Computed values

Q: What does DFT (LDA) give for Ga3AlN3P (space group P3m1)?
A: The electronic DOS in a window of about ±0.4 eV centered on the Fermi energy is 0.065 states/eV per atom.

Task: estimate the WC result for a W dopant on a Ta site (W_Ta) in TaCd3 (space group P4/mmm) (biaxial ε_∥ = +0.5% on (001), doping level 1/8).
Answer: electronic DOS in a window of about ±0.4 eV centered on the Fermi energy 0.365 states/eV per atom

Q: What does DFT-r2SCAN give for a Sb dopant on a Zn site (Sb_Zn) in CuZnSTe (space group R3m) (x_Sb = 25%)?
A: The electronic DOS in a window of about ±0.4 eV centered on the Fermi energy is 0.408 states/eV per atom.

Q: What does WC give for rock-salt lutetium monoselenide (space group Fm-3m)?
A: The electronic DOS in a window of about ±0.4 eV centered on the Fermi energy is 0.460 states/eV per atom.

Q: What does RPBE give for a Hf dopant on a Zr site (Hf_Zr) in D023 zirconium trialuminide (space group I4/mmm) (x_Hf = 10%)?
A: The electronic DOS in a window of about ±0.4 eV centered on the Fermi energy is 0.275 states/eV per atom.

Task: estimate the DFT (LDA) result for C15 NbCr2 (remark: doubtful).
Answer: electronic DOS in a window of about ±0.4 eV centered on the Fermi energy 1.069 states/eV per atom

Q: What does rev-vdW-DF2 give for a N dopant on an O site (N_O) (next to 2 Ir and 1 Ru) in HfRu2IrO8 (space group P2/m) (x_N = 12.5%)?
A: The electronic DOS in a window of about ±0.4 eV centered on the Fermi energy is 0.551 states/eV per atom.

Q: What does DFT-PBEsol give for SrSi2 (strontium disilicide) (space group I4_1/amd)?
A: The electronic DOS in a window of about ±0.4 eV centered on the Fermi energy is 0.282 states/eV per atom.

Q: What does r2SCAN+rVV10 give for TiMoTe4 (space group P-6m2)?
A: The electronic DOS in a window of about ±0.4 eV centered on the Fermi energy is 0.318 states/eV per atom.

Q: What does DFT-r2SCAN give for Hg substituting for Ga in AuGa2 (space group Fm-3m) (1 in 16)?
A: The electronic DOS in a window of about ±0.4 eV centered on the Fermi energy is 0.294 states/eV per atom.

Q: What does DFT-r2SCAN give for the neutral H interstitial (H_i) in RhNiAs (space group P4/nmm) (24-atom host supercell)?
A: The electronic DOS in a window of about ±0.4 eV centered on the Fermi energy is 0.239 states/eV per atom.

Task: estimate the DFT-PBEsol result for a Zn dopant on a Ge site (Zn_Ge) (site 4 of 4) in ordered WGe0.8Si1.2 (space group P1) (on 1 of 8 sublattice sites).
Answer: electronic DOS in a window of about ±0.4 eV centered on the Fermi energy 0.230 states/eV per atom